Computed values

1. HfTi$_{2}$Al$_{2}$ (P4/mbm, no. 127), (100) slab, film thickness 11.1 Å: optB88-vdW calculated band gap E$_{g}$ 0.00 eV
2. Ag$_{8}$Cu (P$\bar{1}$, no. 2): r2SCAN+SOC calculated band gap E$_{g}$ 0.00 eV
3. BaTiV$_{2}$O$_{8}$ (P$\bar{3}$m1, no. 164), (10$\bar{1}$0) slab, film thickness 4.8 Å: GW (G0W0 from r2SCAN) calculated band gap E$_{g}$ 2.01 eV
4. PtSbSe (Pmn2$_{1}$, no. 31), (010) slab, film thickness 20.7 Å: r2SCAN+SOC calculated band gap E$_{g}$ 0.00 eV
5. Sr$_{2}$V$_{2}$O$_{7}$, thin film exposing the (110) face, ~12 Å thick, indexed on the ordered crystal's axes, outermost O replaced by Se: SOGGA calculated band gap E$_{g}$ 2.10 eV
6. RhPd$_{4}$Ni$_{4}$ (I4/mmm, no. 139): WC calculated band gap E$_{g}$ 0.00 eV
7. CoAsP (P2$_{1}$/c, no. 14): optPBE-vdW calculated band gap E$_{g}$ 0.37 eV
8. PtZn$_{3}$ (I4/mmm, no. 139), (100) slab, film thickness 5.6 Å: HSE calculated band gap E$_{g}$ 0.00 eV
9. NiC$_{4}$N$_{2}$H$_{8}$O$_{4}$ (C2/m, no. 12): r²SCAN calculated band gap E$_{g}$ 1.89 eV
10. Li$_{4}$Si$_{2}$Se$_{3}$S$_{3}$ (P1, no. 1): GGA-PBEsol calculated band gap E$_{g}$ 2.32 eV
11. Sc$_{2}$SbTe (R$\bar{3}$m, no. 166), (11$\bar{2}$0) slab, film thickness 4.1 Å: HISS calculated band gap E$_{g}$ 0.00 eV
12. CaSn$_{2}$S$_{5}$ (Pmmn, no. 59): GW (G0W0 from PBEsol) calculated band gap E$_{g}$ 2.33 eV
13. InSbSe$_{3}$ (P3m1, no. 156), 2D form, 3L: HSE06+D3 calculated band gap E$_{g}$ 0.39 eV [lab value: bulk InSbSe3 (α, orthorhombic): band gap = 1.1 eV]
14. HfSSe (C2/c), sheet, 1 layer: r2SCAN+D3(BJ) calculated band gap E$_{g}$ 1.25 eV
15. Zn5S2SeTe2 (R3m), (11-20) surface, 4.0 Å film: N12 calculated band gap E$_{g}$ 2.84 eV
16. ordered BaS$_{0.2}$Se$_{0.8}$ (Immm, no. 71): HSE calculated band gap E$_{g}$ 2.85 eV
17. HfCoSi (P4/nmm, no. 129), (100) slab, film thickness 5.5 Å: HSE calculated band gap E$_{g}$ 0.00 eV
18. Ta$_{3}$TiC$_{4}$, thin film exposing the (11$\bar{2}$0) face, ~8 Å slab cut parallel to {110} of the cubic parent structure, with Nb occupying the outermost Ta sites: HSE calculated band gap E$_{g}$ 0.00 eV
19. BaMn$_{2}$Bi$_{2}$ (I4/mmm, no. 139), (101) slab, film thickness 12.9 Å: HSEsol (remark: not the ground state) calculated band gap E$_{g}$ 0.00 eV
20. Ca$_{2}$Sc$_{2}$Sb$_{2}$P (I4/mmm, no. 139), (100) slab, film thickness 9.7 Å: r²SCAN calculated band gap E$_{g}$ 0.00 eV
21. Mg$_{3}$Ir$_{2}$Cu (Cmmm, no. 65): HSE calculated band gap E$_{g}$ 0.00 eV
22. ordered InAs$_{0.2}$Sb$_{0.8}$ (Imm2, no. 44), (010) slab, film thickness 11.4 Å: HISS calculated band gap E$_{g}$ 1.25 eV
23. Ag$_{2}$SiTe$_{3}$ (Cc, no. 9), (010) slab, film thickness 6.6 Å: HISS+SOC calculated band gap E$_{g}$ 0.65 eV
24. ZnO (I4cm, no. 108): HSE calculated band gap E$_{g}$ 2.64 eV [lab value: ZnO (hexagonal, P63mc): band gap = 3.3 eV]